DFT results

- low-density amorphous SiO$_2$ with a single Li interstitial, total charge +1, sample mean over the set of cells: DD-PBE0 on r²SCAN geometries (remark: not checked against measurements; the glass is a bond-switching model) migration barrier over 10 Å from the lowest-energy site 0.67 eV
- Mo(110), with half a layer of O in threefold hollows (2×1), after adsorbing 7.2 F per nm², removal of one surface atom as Mo(g), 1.12 nm² cell: r²SCAN+rVV10 (remark: not checked against measurements; a rebuilt layer, which a real surface needn't reach; an upper bound) minimum removal energy over the sites sampled, any ligands coming from the surface 7.01 eV
- SiH(NMe2)3 adsorbed on Ge(100)-(2×1), with one H on each dimer atom, non-dissociative adsorption, θ = 0.78 nm⁻²: ωB97M-V//r²SCAN+rVV10 (remark: not checked against measurements) electronic adsorption energy ΔE$_{ads}$, exothermic negative -0.76 eV
- bare Ru(0001), C atom (bonded to 2 H, O and C) of intact adsorbed SiMe3(OEt), coverage 0.99 per nm²: RPBE ΔSCF on r²SCAN+rVV10 geometries (remark: not checked against measurements; at best metastable, as a reacted form is lower) core-level C 1s binding-energy shift (relative to C bonded to 2 H, O and C in gaseous SiMe3(OEt), after adding the adsorbate-free surface's work function) -0.84 eV
- amorphous InGaZnO$_4$ quenched at 270 K/ps, O atom (of a hydroxyl; neighbours Ga at 1.87 Å (which has 4 O), In at 2.14 Å (6 O); H at 1.022 Å; 1.02 Å from the defect) at interstitial H (charge +1; as a hydroxyl; nearest metals Ga at 2.3 Å, Zn at 2.5 Å, Zn at 2.7 Å, In at 2.8 Å and In at 3.5 Å): LAK on r²SCAN geometries (remark: such values missed their lab check; a learned potential made the glass; includes a lasting rearrangement of the glass) oxygen-17 quadrupolar coupling C_Q 6.24 MHz, asymmetry η$_Q$ of the quadrupole coupling tensor 0.32
- aqueous cleavage of the Si-O bond of SiF2-O in the ring SiF2O(SiH2O) (a cluster model of strained SiO2) by water, in neat water with 3 additional explicit waters, associative route: LC-ωPBE-D3(BJ)/SMD//B3LYP-D4 (remark: this method missed its lab check; the change with temperature is unreliable; rough, as its top isn't a saddle) log10 of the per-bond transition state theory rate in s⁻¹ at 80 °C in pure H2O 8.0, log10 of the per-bond transition state theory rate in s⁻¹ at 160 °C in pure H2O 7.6
- the reactant complex of the gas-phase ligand exchange Mo(CH2CHCH2)Cp(CO)2 + AlH3 → MoHCp(CO)2 + AlH2(CH2CHCH2), singlet: ωB97X-D3(BJ) S$_{rel}$ (298 K, 1 bar, separated reactants as zero) -137.1 J/(mol K), additional inter-reactant O–Al bond distance 2.03 Å, O-Al MBO (additional reactant–reactant bond) 0.39, sum of Hirshfeld atomic charges Σq over the fragment from reactant 1 0.28 e
- fluorine incorporated in place of oxygen in an amorphous In-Ga-O network (In-to-Ga ratio of 1 to 5), O site, originally CN = 3 with r(O–Ga) = 1.87, 1.94 Å and r(O–In) = 2.16 Å: DD-PBE0 (remark: a learned potential made the glass; not checked against measurements; one site in one model) (+1/-1) level's depth below the conduction band minimum 0.61 eV
- methylated amorphous SiO$_2$ with 2.8 Si-CH$_3$/nm² and 1.4 OH/nm² (model of SiOCH), reaction O-H* + Ru(PhEt)(Et-chd) → O-Ru(PhEt)(Et-chd·H)* (Ru(PhEt)(Et-chd) = (1-ethyl-1,4-cyclohexadiene)(ethylbenzene)ruthenium) at a full inhibitor layer of (dimethylamino)trimethylsilane (bound by SiMe3(NMe2) + H* → SiC3H9* + C2H7N; 0.7 per nm²), surface cell area 1.45 nm²: rev-vdW-DF2//r²SCAN+rVV10 (remark: not checked against measurements; one patch of a glass that a learned potential made; the slab may have a lower form) energy of the adsorbed products relative to the separated reactants 0.04 eV
- adsorbed MoOCl$_4$ on an unsupported MoS$_2$ monolayer, non-dissociative adsorption, θ = 0.72 nm⁻²: rev-vdW-DF2//r²SCAN+rVV10 (remark: not checked against measurements; the gap nearly closes, so it's sensitive to the cell and method) electronic adsorption energy ΔE$_{ads}$, exothermic negative -0.52 eV
- reaction NbCp(CO)3* → NbCp(CO)2* + CO* on Si-terminated NbSi2(10-12): rev-vdW-DF2 (remark: the barrier may be too low, as DFT didn't follow the whole path; the barrier may be far too high, as the path may not begin at the reactant's lowest pose; an earlier saddle may be higher) Nb-O separation at the saddle point for the dissociating bond 3.18 Å, magnitude of the TS imaginary frequency with the slab atoms held fixed 68 1/cm, Q$_{ads}$^TS (Bader, net) -0.88 e, ZPVE correction to the forward barrier height -0.05 eV
- loss of Cl⁻ from gaseous MoCl$_2$I⁻ to give MoClI: ωB97M-V//ωB97X-D3(BJ) (remark: not checked against measurements) E$_{diss}$ at 0 K 3.03 eV